Relaxed structures from a DFT study of Co on Al's site in Al7BN8 (Cm)

They can include metastable forms and reference structures, such as a clean host or a free molecule. Learned potentials proposed many of the starting structures, and made any amorphous part.

A periodic cell (Al41B6CoN48, charge -4, atomic moments summing to 3 μB), relaxed in r2SCAN with forces of up to 0.38 eV/Å left:
96
Lattice="9.7657 0 0.0055 4.8829 -9.1373 0.0027 -0.0177 0 -10.5579" pbc="T T T"
Al 4.871 -9.125 -10.538
Al 4.995 -6.104 -10.52
Al 9.765 -6.105 -10.546
N 12.882 -6.139 -10.496
Al 4.877 -3.039 -10.545
N 7.991 -2.999 -10.503
Al 9.867 -3.047 -10.515
Al 5.031 0 -10.546
N 5.56 -7.637 -9.755
Al 7.386 -7.653 -9.658
Al 2.5 -1.497 -9.666
N 10.376 -7.596 -9.65
Al 2.482 -4.639 -9.61
N 10.36 -4.599 -9.621
N 5.474 -4.539 -9.627
Al 7.357 -4.512 -9.619
N 5.504 -1.546 -9.643
N 10.391 -1.517 -9.649
Al 7.409 -1.421 -9.569
Al 12.319 -7.713 -9.531
Co 4.72 -7.776 -7.919
Al 4.991 -1.517 -7.857
Al 9.786 -1.446 -7.868
N 7.962 -7.749 -7.827
Al 9.904 -7.618 -7.848
N 3.008 -4.625 -7.775
Al 4.926 -4.613 -7.835
N 7.897 -4.495 -7.785
Al 9.795 -4.528 -7.84
N 3.084 -1.42 -7.846
N 12.555 -7.272 -7.696
N 7.893 -1.82 -7.72
Al 12.34 -9.1 -7.155
Al 7.345 -6.159 -6.979
N 5.53 -6.081 -6.972
N 10.51 -6.018 -6.97
B 12.16 -6.019 -6.959
N 5.686 -3.072 -7
B 7.339 -3.094 -6.988
Al 2.485 -2.991 -6.978
N 10.409 -3.017 -7
N 0.929 -0.096 -6.973
B 2.483 -0.007 -7.027
N 5.565 -0.014 -6.983
N 3.02 -0.002 -5.493
N 7.871 -3.088 -5.366
Al 5.038 -9.132 -5.296
N 12.917 -9.133 -5.315
Al 4.879 -6.104 -5.29
N 12.736 -6.037 -5.344
Al 4.997 -3.053 -5.257
Al 9.773 -3.03 -5.277
Al 4.894 0 -5.271
N 7.992 -6.122 -5.221
Al 9.859 -6.075 -5.235
N 3.118 -3.011 -5.228
N 5.516 -7.597 -4.351
N 10.395 -7.619 -4.365
Al 12.276 -7.639 -4.411
N 5.517 -1.515 -4.367
Al 7.398 -1.491 -4.418
Al 7.415 -7.664 -4.318
N 5.484 -4.59 -4.335
Al 7.365 -4.618 -4.344
Al 2.493 -4.514 -4.333
N 10.372 -4.531 -4.33
Al 2.534 -1.47 -4.319
N 10.4 -1.543 -4.346
N 12.824 -7.736 -2.569
Al 4.982 -7.627 -2.575
Al 9.797 -7.64 -2.596
Al 9.827 -4.589 -2.557
Al 4.946 -4.545 -2.562
Al 4.913 -1.499 -2.6
Al 9.859 -1.518 -2.578
N 7.941 -1.411 -2.577
N 7.916 -4.647 -2.497
N 3.033 -4.486 -2.489
N 3.014 -1.794 -2.451
N 7.898 -7.352 -2.448
Al 2.552 -0.003 -1.798
N 5.727 -0.001 -1.757
B 7.376 -0.003 -1.766
N 5.695 -6.057 -1.73
N 10.426 -6.116 -1.72
Al 12.272 -6.146 -1.674
B 7.345 -6.047 -1.684
B 2.464 -3.097 -1.684
N 10.573 -3.075 -1.709
N 5.539 -3.017 -1.716
Al 7.383 -2.998 -1.685
N 0.692 -0.013 -1.736
N 7.89 -0.008 -0.293
N 7.887 -6.046 -0.098
N 2.992 -3.091 -0.094
N 3.17 -0.014 -0.028

A periodic cell (Al41B6CoN48, charge -3, atomic moments summing to 1.2 μB), relaxed in r2SCAN with forces of up to 0.38 eV/Å left:
96
Lattice="9.7657 0 0.0055 4.8829 -9.1373 0.0027 -0.0177 0 -10.5579" pbc="T T T"
Al 14.612 -9.109 -10.463
Al 5.018 -6.119 -10.508
Al 9.769 -6.103 -10.542
N 12.897 -6.102 -10.515
N 8.007 -3.051 -10.535
Al 4.872 -3.048 -10.547
Al 9.886 -3.045 -10.524
N 3.159 -0.013 -10.53
Al 5.032 -0.002 -10.534
N 5.581 -7.633 -9.722
N 10.4 -7.596 -9.655
N 5.518 -1.555 -9.65
Al 7.383 -7.66 -9.603
Al 12.332 -7.63 -9.565
Al 2.485 -4.611 -9.624
N 10.366 -4.595 -9.629
N 5.478 -4.541 -9.639
Al 7.357 -4.548 -9.637
Al 2.496 -1.492 -9.629
Al 7.405 -1.533 -9.624
N 10.392 -1.522 -9.645
Co 4.527 -7.895 -7.926
Al 5.001 -1.524 -7.859
Al 9.772 -1.378 -7.873
N 8.001 -7.758 -7.786
Al 9.945 -7.603 -7.841
N 2.997 -4.623 -7.789
Al 4.919 -4.641 -7.847
N 7.882 -4.488 -7.805
Al 9.78 -4.502 -7.849
N 7.855 -1.782 -7.767
N 3.104 -1.416 -7.817
N 12.478 -7.275 -7.704
Al 12.37 -9.101 -7.065
B 7.378 -9.131 -7.009
Al 7.313 -6.164 -6.998
N 5.498 -6.122 -7.002
N 10.493 -5.989 -6.969
B 12.119 -6.004 -6.972
N 5.675 -3.08 -7.01
B 7.301 -3.087 -7.021
Al 2.467 -2.992 -6.992
N 10.386 -2.983 -7.012
N 0.989 -0.078 -6.963
N 5.592 -0.02 -6.992
N 7.854 -3.069 -5.376
Al 5.024 -9.103 -5.33
N 7.928 -9.135 -5.338
Al 4.855 -6.114 -5.324
N 12.715 -6.046 -5.343
Al 4.992 -3.054 -5.266
Al 9.752 -3.019 -5.29
Al 4.921 0.001 -5.289
N 8.015 0.001 -5.259
N 7.982 -6.1 -5.244
Al 9.848 -6.066 -5.241
N 3.11 -3.029 -5.248
Al 7.368 -7.595 -4.361
N 10.38 -7.62 -4.355
Al 12.264 -7.633 -4.386
Al 7.349 -4.608 -4.372
Al 2.481 -4.519 -4.35
Al 2.485 -1.532 -4.367
N 5.503 -1.51 -4.355
Al 7.384 -1.496 -4.393
N 5.489 -7.588 -4.343
N 5.47 -4.596 -4.349
N 10.36 -4.52 -4.338
N 10.371 -1.529 -4.347
Al 4.957 -7.637 -2.567
Al 9.838 -7.603 -2.58
Al 4.952 -4.566 -2.573
Al 9.83 -4.573 -2.567
Al 4.95 -1.537 -2.585
Al 9.834 -1.5 -2.573
N 12.802 -7.735 -2.534
N 7.921 -7.495 -2.509
N 7.916 -4.694 -2.52
N 3.032 -4.44 -2.505
N 3.035 -1.65 -2.513
N 7.919 -1.419 -2.546
N 5.697 -0.002 -1.76
N 5.713 -6.085 -1.739
B 7.343 -6.097 -1.701
N 10.433 -6.089 -1.717
Al 12.278 -6.107 -1.679
B 2.461 -3.05 -1.707
N 5.542 -3.046 -1.716
Al 7.385 -3.043 -1.701
N 10.588 -3.046 -1.728
N 0.65 -0.009 -1.695
Al 2.489 -0.001 -1.672
B 7.341 -0.01 -1.734
N 7.847 -0.022 -0.212
N 7.895 -6.086 -0.125
N 2.99 -3.054 -0.122

A periodic cell (Al41B6CoN48, charge -3, atomic moments summing to 2.6 μB), relaxed in r2SCAN with forces of up to 0.41 eV/Å left:
96
Lattice="9.7657 0 0.0055 4.8829 -9.1373 0.0027 -0.0177 0 -10.5579" pbc="T T T"
Al 9.771 -6.102 -10.551
Al 14.616 -9.122 -10.511
Al 5.005 -6.111 -10.53
N 12.891 -6.132 -10.513
Al 4.884 -3.042 -10.55
N 8.004 -3.007 -10.519
Al 9.879 -3.039 -10.524
N 3.157 -0.013 -10.542
Al 5.038 0 -10.547
N 5.567 -7.637 -9.752
N 10.376 -7.592 -9.657
N 5.506 -1.549 -9.651
Al 7.387 -7.655 -9.628
Al 2.489 -4.63 -9.632
N 10.368 -4.594 -9.638
N 5.483 -4.544 -9.644
Al 7.365 -4.521 -9.64
Al 2.503 -1.494 -9.638
N 10.397 -1.515 -9.647
Al 7.412 -1.431 -9.578
Al 12.318 -7.704 -9.543
Co 4.723 -7.781 -7.917
Al 9.912 -7.615 -7.852
Al 4.931 -4.617 -7.852
Al 9.799 -4.524 -7.857
Al 5.001 -1.521 -7.862
Al 9.785 -1.439 -7.869
N 7.966 -7.762 -7.791
N 3.013 -4.624 -7.798
N 7.9 -4.499 -7.806
N 3.092 -1.412 -7.813
N 12.557 -7.272 -7.709
N 7.892 -1.822 -7.728
Al 12.348 -9.101 -7.168
N 5.53 -6.084 -6.981
Al 7.343 -6.146 -6.991
N 10.513 -6.015 -6.981
B 12.154 -6.018 -6.978
N 5.69 -3.077 -7.011
B 7.334 -3.096 -7.003
Al 2.484 -3.005 -6.992
N 10.408 -3.016 -7.008
N 0.949 -0.099 -6.956
B 2.482 -0.009 -7.008
N 5.571 -0.014 -6.997
N 12.731 -6.041 -5.355
N 7.866 -3.085 -5.374
N 3.034 -0.002 -5.356
Al 5.025 -9.131 -5.301
N 12.912 -9.133 -5.322
Al 4.868 -6.1 -5.305
Al 5.005 -3.054 -5.269
Al 9.762 -3.036 -5.291
Al 4.918 -0.001 -5.296
N 7.998 -6.099 -5.241
Al 9.866 -6.074 -5.247
N 3.124 -3.036 -5.249
N 5.501 -7.593 -4.357
Al 7.379 -7.596 -4.366
N 10.388 -7.627 -4.366
Al 12.273 -7.639 -4.426
Al 7.363 -4.609 -4.359
Al 2.498 -1.542 -4.368
N 5.512 -1.508 -4.369
Al 7.395 -1.491 -4.431
N 10.386 -1.547 -4.351
N 5.484 -4.593 -4.344
Al 2.491 -4.524 -4.348
N 10.373 -4.53 -4.34
N 12.81 -7.729 -2.581
Al 4.961 -7.634 -2.582
Al 9.848 -7.605 -2.59
Al 4.958 -4.559 -2.572
Al 9.841 -4.576 -2.567
Al 4.965 -1.534 -2.595
Al 9.84 -1.509 -2.584
N 7.928 -1.418 -2.586
N 7.93 -7.49 -2.518
N 7.926 -4.687 -2.511
N 3.04 -4.444 -2.503
N 3.048 -1.655 -2.521
N 5.705 0 -1.778
B 7.364 -0.003 -1.775
N 5.716 -6.084 -1.748
B 7.35 -6.085 -1.703
N 10.439 -6.094 -1.722
Al 12.284 -6.123 -1.684
B 2.468 -3.057 -1.704
N 5.551 -3.041 -1.719
Al 7.394 -3.021 -1.693
N 10.593 -3.047 -1.728
N 0.669 -0.012 -1.726
Al 2.505 -0.003 -1.69
N 7.871 -0.006 -0.3
N 7.891 -6.075 -0.13
N 2.998 -3.06 -0.124

A periodic cell (Al41B6CoN48, charge -1, atomic moments summing to 2.7 μB), relaxed in r2SCAN with forces of up to 0.22 eV/Å left:
96
Lattice="9.7657 0 0.0055 4.8829 -9.1373 0.0027 -0.0177 0 -10.5579" pbc="T T T"
Al 4.868 -3.044 -10.551
Al 5.006 -6.095 -10.534
N 12.891 -6.085 -10.533
N 8.01 -3.045 -10.53
Al 9.888 -3.047 -10.527
N 3.133 -0.007 -10.536
Al 5.004 0 -10.533
N 5.515 -7.646 -9.725
Al 7.36 -7.653 -9.632
N 10.358 -7.587 -9.646
Al 12.247 -7.568 -9.631
Al 2.486 -4.601 -9.639
N 10.369 -4.596 -9.633
N 5.485 -4.538 -9.639
Al 7.363 -4.538 -9.639
Al 2.491 -1.492 -9.639
N 5.498 -1.547 -9.639
Al 7.376 -1.55 -9.641
N 10.374 -1.502 -9.634
Co 4.89 -7.665 -7.854
Al 9.847 -7.627 -7.853
Al 4.943 -4.592 -7.854
Al 9.822 -4.557 -7.853
Al 4.961 -1.516 -7.858
N 7.928 -7.754 -7.791
N 12.638 -7.442 -7.787
N 3.023 -4.688 -7.803
N 7.915 -4.435 -7.8
N 7.925 -1.632 -7.8
Al 9.849 -1.529 -7.846
N 3.056 -1.419 -7.805
Al 12.262 -9.107 -6.98
Al 7.367 -6.108 -6.98
N 10.551 -6.075 -7.003
B 12.184 -6.109 -7.014
N 5.552 -6.038 -6.958
N 10.422 -3.058 -6.99
Al 2.498 -3.05 -6.985
N 5.709 -3.039 -7.016
B 7.332 -3.049 -6.999
N 0.89 -0.09 -6.967
B 2.455 -0.017 -6.991
N 5.531 -0.01 -6.984
N 12.736 -6.09 -5.383
N 7.867 -3.046 -5.397
N 3 -0.005 -5.373
N 12.911 -9.134 -5.252
Al 4.874 -6.092 -5.284
Al 9.89 -6.09 -5.251
N 3.138 -3.046 -5.255
Al 5.017 -3.045 -5.26
Al 9.767 -3.048 -5.276
Al 0.145 -0.001 -5.264
Al 4.886 -0.001 -5.27
N 8.02 -6.093 -5.246
Al 7.379 -7.584 -4.364
Al 12.267 -7.643 -4.363
Al 7.373 -4.603 -4.369
Al 2.499 -4.54 -4.37
Al 2.496 -1.556 -4.366
N 5.507 -1.499 -4.351
Al 7.386 -1.489 -4.37
N 5.498 -7.589 -4.349
N 10.386 -7.638 -4.348
N 5.494 -4.585 -4.347
N 10.381 -4.543 -4.347
N 10.38 -1.558 -4.342
Al 4.964 -7.626 -2.574
Al 9.842 -7.602 -2.574
Al 4.959 -4.553 -2.575
Al 9.841 -4.578 -2.574
Al 4.962 -1.534 -2.576
Al 9.842 -1.519 -2.573
N 12.809 -7.741 -2.513
N 7.926 -7.49 -2.515
N 7.925 -4.689 -2.521
N 3.041 -4.442 -2.521
N 3.045 -1.652 -2.519
N 7.926 -1.4 -2.518
N 10.595 -9.135 -1.733
B 12.227 -9.134 -1.709
N 5.713 -6.082 -1.744
B 7.34 -6.092 -1.712
N 10.432 -6.089 -1.714
Al 12.273 -6.091 -1.696
B 2.463 -3.049 -1.716
N 5.549 -3.042 -1.709
Al 7.389 -3.045 -1.698
N 10.595 -3.05 -1.727
N 0.666 -0.01 -1.731
Al 2.505 -0.002 -1.699
N 12.754 -9.135 -0.114
N 7.874 -6.086 -0.12
N 2.987 -3.047 -0.121
Al 4.894 -9.136 -0.004
Al 9.766 -6.091 0.003

A periodic cell (Al41B6CoN48, charge +1, atomic moments summing to 0.9 μB), relaxed in r2SCAN with forces of up to 0.13 eV/Å left:
96
Lattice="9.7657 0 0.0055 4.8829 -9.1373 0.0027 -0.0177 0 -10.5579" pbc="T T T"
Al 4.987 -6.087 -10.526
Al 9.75 -6.095 -10.548
N 12.883 -6.102 -10.528
N 8.003 -3.068 -10.536
Al 9.879 -3.052 -10.532
Al 4.858 -3.046 -10.547
N 3.13 -0.004 -10.529
Al 5.004 -0.009 -10.538
Al 12.262 -7.668 -9.779
N 5.505 -7.667 -9.653
Al 7.367 -1.574 -9.657
Al 7.408 -7.654 -9.625
N 10.395 -7.591 -9.632
Al 2.466 -4.618 -9.635
N 5.459 -4.55 -9.614
N 10.36 -4.598 -9.618
Al 7.351 -4.549 -9.642
N 5.49 -1.551 -9.632
Al 2.484 -1.488 -9.642
N 10.364 -1.502 -9.632
N 12.997 -7.966 -8.117
Co 4.942 -7.668 -7.889
Al 9.795 -4.513 -7.86
Al 4.971 -1.511 -7.856
Al 9.815 -1.524 -7.87
N 7.97 -7.736 -7.785
Al 9.896 -7.606 -7.847
Al 4.942 -4.593 -7.84
N 7.896 -4.479 -7.793
N 7.905 -1.752 -7.795
N 3.057 -1.369 -7.794
N 3 -4.668 -7.73
N 5.773 -9.13 -7.017
B 7.401 -9.116 -6.989
N 10.458 -9.127 -6.989
N 5.532 -6.14 -6.988
Al 7.389 -6.121 -6.971
N 10.619 -6.015 -6.968
N 5.689 -3.065 -7.004
B 7.333 -3.078 -6.999
Al 2.491 -2.959 -6.953
N 10.421 -3.019 -6.983
Al 7.407 -0.121 -6.998
B 12.086 -5.67 -6.76
N 7.882 -9.119 -5.393
N 12.72 -6.013 -5.399
N 7.856 -3.052 -5.397
Al 5.016 -9.109 -5.251
Al 9.777 -9.126 -5.27
N 12.908 -9.124 -5.273
Al 4.875 -6.084 -5.264
Al 9.752 -3.027 -5.265
N 8.006 -6.084 -5.243
Al 9.864 -6.072 -5.209
N 3.13 -3.017 -5.236
Al 5.008 -3.037 -5.246
N 5.488 -7.571 -4.35
Al 7.375 -7.574 -4.35
N 10.379 -7.623 -4.356
Al 12.247 -7.637 -4.379
N 5.486 -4.59 -4.352
Al 7.369 -4.593 -4.355
Al 2.501 -1.525 -4.35
N 5.499 -1.489 -4.358
Al 7.379 -1.491 -4.374
N 10.386 -1.525 -4.363
Al 2.483 -4.47 -4.303
N 10.373 -4.521 -4.336
Al 4.947 -7.624 -2.573
Al 9.841 -7.605 -2.571
Al 4.961 -4.558 -2.564
Al 9.825 -4.576 -2.559
Al 4.953 -1.536 -2.577
Al 9.84 -1.508 -2.582
N 12.8 -7.726 -2.545
N 7.923 -7.487 -2.513
N 7.912 -4.704 -2.512
N 3.043 -4.43 -2.496
N 3.036 -1.648 -2.507
N 7.921 -1.414 -2.549
N 5.548 -9.134 -1.719
Al 7.388 -9.133 -1.693
N 5.704 -6.098 -1.72
B 7.337 -6.1 -1.712
N 10.425 -6.089 -1.706
Al 12.265 -6.086 -1.705
Al 7.38 -3.051 -1.704
B 2.45 -3.04 -1.704
N 5.54 -3.045 -1.705
N 10.587 -3.04 -1.728
N 5.702 -0.004 -1.747
B 7.337 -0.042 -1.75
N 7.863 -0.059 -0.221
N 7.865 -6.101 -0.108
N 2.977 -3.054 -0.094
Al 9.75 -0.032 -0.013

A periodic cell (Al41B6CoN48, charge +1, atomic moments summing to 2.7 μB), relaxed in r2SCAN with forces of up to 0.12 eV/Å left:
96
Lattice="9.7657 0 0.0055 4.8829 -9.1373 0.0027 -0.0177 0 -10.5579" pbc="T T T"
Al 4.86 -3.037 -10.551
N 8.014 -9.133 -10.526
Al 4.997 -6.071 -10.543
Al 9.757 -6.087 -10.547
N 12.889 -6.095 -10.521
N 8.007 -3.062 -10.537
Al 9.882 -3.045 -10.53
Al 5.008 -0.001 -10.538
Al 12.27 -7.655 -9.76
N 5.516 -7.64 -9.694
Al 7.37 -1.571 -9.656
Al 7.41 -7.637 -9.638
N 10.398 -7.586 -9.622
Al 2.469 -4.609 -9.633
N 10.364 -4.591 -9.618
N 5.465 -4.538 -9.624
Al 7.355 -4.542 -9.644
Al 2.483 -1.48 -9.639
N 5.492 -1.543 -9.633
N 10.362 -1.491 -9.626
N 13.018 -8.004 -8.097
Co 4.987 -7.699 -7.903
Al 9.795 -4.522 -7.861
Al 4.967 -1.51 -7.858
Al 9.808 -1.544 -7.861
N 7.948 -7.739 -7.784
Al 9.879 -7.61 -7.842
Al 4.944 -4.584 -7.85
N 7.896 -4.478 -7.795
N 7.904 -1.767 -7.795
N 3.052 -1.373 -7.793
N 2.998 -4.671 -7.731
B 7.385 -9.13 -6.976
N 10.458 -9.127 -6.99
N 5.524 -6.113 -7.004
Al 7.375 -6.112 -6.977
N 10.616 -6.025 -6.97
N 5.687 -3.059 -7.008
B 7.331 -3.081 -7.002
Al 2.487 -2.964 -6.951
N 10.418 -3.036 -6.98
Al 7.408 -0.149 -6.987
N 0.874 -0.042 -6.989
B 12.081 -5.669 -6.76
N 7.881 -9.123 -5.389
N 12.718 -6.018 -5.404
N 7.855 -3.055 -5.395
Al 9.777 -9.13 -5.269
N 12.9 -9.132 -5.263
Al 4.874 -6.085 -5.279
Al 9.751 -3.035 -5.261
Al 5.004 -9.129 -5.242
N 8 -6.086 -5.249
Al 9.86 -6.077 -5.209
N 3.127 -3.02 -5.236
Al 5.006 -3.038 -5.25
N 5.483 -7.577 -4.362
Al 7.371 -7.576 -4.355
N 10.377 -7.626 -4.355
Al 12.246 -7.639 -4.378
N 5.482 -4.59 -4.357
Al 7.365 -4.595 -4.357
N 5.497 -1.492 -4.355
Al 7.376 -1.496 -4.365
N 10.381 -1.537 -4.351
Al 2.483 -4.475 -4.303
N 10.373 -4.529 -4.334
Al 2.496 -1.53 -4.347
Al 4.95 -7.619 -2.579
Al 9.841 -7.601 -2.57
Al 4.961 -4.553 -2.57
Al 9.828 -4.574 -2.556
Al 4.952 -1.533 -2.575
Al 9.839 -1.51 -2.575
N 12.803 -7.723 -2.544
N 7.922 -7.483 -2.517
N 7.915 -4.699 -2.516
N 3.044 -4.429 -2.494
N 3.036 -1.646 -2.506
N 7.921 -1.409 -2.54
N 5.549 -9.132 -1.726
Al 7.388 -9.129 -1.694
N 5.71 -6.088 -1.733
B 7.341 -6.092 -1.72
N 10.428 -6.088 -1.704
Al 12.268 -6.086 -1.701
B 2.452 -3.037 -1.703
N 5.542 -3.041 -1.708
Al 7.382 -3.049 -1.703
N 10.59 -3.04 -1.724
N 5.704 0 -1.744
B 7.34 -0.035 -1.744
N 7.866 -0.048 -0.209
N 7.875 -6.09 -0.114
N 2.978 -3.046 -0.093
Al 9.754 -0.021 -0.019

A periodic cell (Al41B6CoN48, charge +1, atomic moments summing to 4.4 μB), relaxed in r2SCAN with forces of up to 0.18 eV/Å left:
96
Lattice="9.7657 0 0.0055 4.8829 -9.1373 0.0027 -0.0177 0 -10.5579" pbc="T T T"
Al 4.999 -6.067 -10.548
N 12.895 -6.092 -10.529
N 8.013 -3.047 -10.532
Al 9.89 -3.05 -10.535
N 3.126 -0.001 -10.532
Al 5.004 -0.003 -10.538
Al 12.242 -7.587 -9.679
N 5.493 -7.641 -9.648
Al 7.4 -7.649 -9.636
N 10.371 -7.589 -9.628
Al 2.482 -4.6 -9.648
N 10.369 -4.596 -9.628
N 5.489 -4.54 -9.634
Al 7.372 -4.535 -9.645
Al 7.363 -1.562 -9.648
Al 2.492 -1.493 -9.646
N 5.485 -1.549 -9.633
N 10.376 -1.497 -9.631
Co 4.929 -7.617 -7.856
Al 4.938 -4.56 -7.872
Al 9.83 -4.554 -7.854
Al 9.822 -1.556 -7.869
Al 4.957 -1.513 -7.856
N 7.924 -7.749 -7.792
Al 9.843 -7.624 -7.85
N 12.781 -7.477 -7.792
N 3.028 -4.698 -7.791
N 7.907 -4.449 -7.793
N 7.917 -1.651 -7.804
N 3.038 -1.393 -7.795
N 10.429 -9.135 -6.99
N 5.537 -6.091 -6.993
Al 7.406 -6.104 -6.98
N 10.59 -6.085 -7.008
B 12.205 -6.041 -6.967
N 5.703 -3.053 -7.01
B 7.33 -3.063 -6.983
Al 2.495 -3.038 -6.973
N 10.421 -3.044 -6.988
N 0.846 -0.018 -7.008
B 2.493 -0.003 -6.996
Al 7.377 -0.035 -6.964
N 12.741 -6.087 -5.396
N 7.859 -3.048 -5.399
N 2.982 -0.001 -5.402
N 8.013 -6.093 -5.254
N 3.135 -3.046 -5.252
Al 5.01 -3.044 -5.251
Al 9.759 -3.047 -5.27
Al 4.883 -0.001 -5.272
Al 5.006 -9.136 -5.231
N 12.904 -9.136 -5.25
Al 4.864 -6.095 -5.249
Al 9.892 -6.09 -5.246
N 5.499 -7.588 -4.356
Al 7.383 -7.583 -4.359
N 10.375 -7.638 -4.353
Al 12.251 -7.648 -4.359
N 5.497 -4.596 -4.361
Al 7.38 -4.602 -4.361
Al 2.491 -4.529 -4.359
N 10.377 -4.543 -4.351
Al 2.498 -1.557 -4.363
N 5.498 -1.497 -4.355
Al 7.377 -1.494 -4.359
N 10.381 -1.549 -4.354
Al 4.955 -7.626 -2.575
Al 9.841 -7.603 -2.572
Al 4.959 -4.555 -2.578
Al 9.839 -4.58 -2.572
Al 4.958 -1.534 -2.576
Al 9.843 -1.514 -2.573
N 12.804 -7.741 -2.518
N 7.924 -7.488 -2.516
N 7.922 -4.699 -2.518
N 3.043 -4.443 -2.519
N 3.041 -1.649 -2.519
N 7.926 -1.398 -2.518
N 5.549 -9.134 -1.713
N 10.595 -9.136 -1.732
N 5.711 -6.094 -1.736
B 7.342 -6.096 -1.723
N 10.429 -6.091 -1.708
Al 12.269 -6.09 -1.702
B 2.458 -3.047 -1.721
N 5.547 -3.046 -1.715
Al 7.388 -3.048 -1.7
N 10.594 -3.045 -1.733
Al 2.508 -0.001 -1.703
B 7.339 -0.003 -1.729
N 7.864 -6.096 -0.112
N 2.987 -3.048 -0.117
N 7.87 -0.005 -0.116
Al 9.768 -6.089 0.005
Al 4.884 -3.042 -0.002
Al 9.758 -0.028 -0.008

A periodic cell (Al41B6CoN48, charge +3, atomic moments summing to 0.8 μB), relaxed in r2SCAN with forces of up to 0.12 eV/Å left:
96
Lattice="9.7657 0 0.0055 4.8829 -9.1373 0.0027 -0.0177 0 -10.5579" pbc="T T T"
Al 4.998 -6.053 -10.547
Al 9.762 -6.087 -10.548
N 12.903 -6.096 -10.512
N 8.01 -3.066 -10.537
Al 9.884 -3.058 -10.544
N 3.139 -0.001 -10.533
Al 5.019 -0.009 -10.539
Al 12.267 -7.637 -9.774
Al 7.349 -1.591 -9.665
Al 2.494 -1.488 -9.651
N 5.54 -7.669 -9.611
Al 7.479 -7.645 -9.638
N 10.412 -7.589 -9.612
Al 2.46 -4.604 -9.638
N 10.358 -4.595 -9.615
N 5.467 -4.543 -9.62
Al 7.356 -4.543 -9.65
N 5.48 -1.554 -9.632
N 10.374 -1.501 -9.629
N 13.122 -7.955 -8.05
Co 5.045 -7.707 -7.908
Al 4.914 -4.563 -7.869
Al 9.79 -4.519 -7.861
Al 9.782 -1.585 -7.897
Al 4.97 -1.509 -7.859
N 7.971 -7.736 -7.789
Al 9.899 -7.597 -7.836
N 7.879 -4.475 -7.792
N 7.895 -1.748 -7.804
N 3.046 -1.352 -7.792
N 2.991 -4.667 -7.73
N 5.753 -9.116 -7.056
B 7.454 -9.113 -7.007
N 10.468 -9.121 -6.994
N 5.477 -6.186 -7.05
Al 7.403 -6.118 -6.988
N 10.612 -6.015 -6.967
N 5.679 -3.074 -7.004
B 7.316 -3.084 -6.987
N 10.413 -3.022 -6.978
Al 7.403 -0.16 -6.953
Al 2.483 -2.954 -6.947
B 12.068 -5.652 -6.75
N 7.86 -9.119 -5.42
N 12.708 -6.021 -5.406
N 7.845 -3.047 -5.398
Al 9.775 -9.128 -5.268
N 12.897 -9.126 -5.251
Al 4.841 -6.092 -5.254
N 7.98 -6.084 -5.261
Al 9.74 -3.033 -5.258
Al 4.984 -9.119 -5.207
Al 9.849 -6.071 -5.205
N 3.122 -3.021 -5.238
Al 4.997 -3.038 -5.241
N 5.482 -7.573 -4.364
Al 7.371 -7.571 -4.353
N 10.359 -7.623 -4.355
Al 12.226 -7.635 -4.365
N 5.479 -4.603 -4.372
Al 7.362 -4.594 -4.356
N 5.488 -1.488 -4.356
Al 7.366 -1.496 -4.352
N 10.382 -1.528 -4.366
Al 2.471 -4.468 -4.297
N 10.362 -4.525 -4.337
Al 2.498 -1.532 -4.35
Al 4.945 -7.621 -2.574
Al 9.839 -7.6 -2.565
Al 4.958 -4.555 -2.573
Al 9.824 -4.578 -2.556
Al 4.951 -1.532 -2.572
Al 9.842 -1.509 -2.576
N 12.799 -7.73 -2.533
N 7.92 -7.485 -2.519
N 7.909 -4.709 -2.516
N 3.043 -4.432 -2.495
N 3.034 -1.645 -2.51
N 7.924 -1.399 -2.527
B 7.337 -0.025 -1.754
N 5.553 -9.125 -1.714
Al 7.396 -9.13 -1.699
N 10.596 -9.136 -1.737
N 5.711 -6.102 -1.723
B 7.347 -6.099 -1.727
N 10.43 -6.089 -1.7
Al 12.269 -6.082 -1.702
Al 7.382 -3.053 -1.704
B 2.452 -3.036 -1.708
N 5.544 -3.046 -1.715
N 10.591 -3.038 -1.734
N 7.873 -0.048 -0.167
N 7.869 -6.1 -0.11
N 2.976 -3.051 -0.098
Al 4.872 -3.043 -0.006
Al 9.752 -0.063 -0.027
